Formula, Space group, Theory, Result
Nd3CoAlS7, P63, DFT-r2SCAN, quadrupole coupling size (Al) 0.738 MHz; highest NQR line (Al) 0.221 MHz
NbV6W5, Immm, DFT-r2SCAN, states at the Fermi level 1.00 per eV per atom
RbLiLaBr5, C2/c, DFT-HSE06, calculated band gap 5.36 eV
BaBr3, P21/m, r2SCAN+rVV10, mean Bader basin volume (Ba) 27.0 Å³; mean Bader basin volume (Br) 34.6 Å³
MgCu4Sn, F-43m, DFT-r2SCAN, volume 14.2 Å³ per atom
CaSb, P63/mmc, r2SCAN+rVV10, energy of formation -1.09 eV per atom
ErHSe, P-6m2, DFT-r2SCAN, field gradient Vzz (H) -0.50 ×10²¹ V/m²; field gradient's asymmetry (H) 0.00; quadrupole coupling size (H) 0.035 MHz; highest NQR line (H) 0.026 MHz; field gradient Vzz (Se) 4.86 ×10²¹ V/m²; field gradient's asymmetry (Se) 0.00
BiThTe, P4/nmm, r2SCAN+rVV10, quadrupole coupling size (Th) 618 MHz; highest NQR line (Th) 185 MHz; field gradient Vzz (Te) -8.22 ×10²¹ V/m²; field gradient's asymmetry (Te) 0.00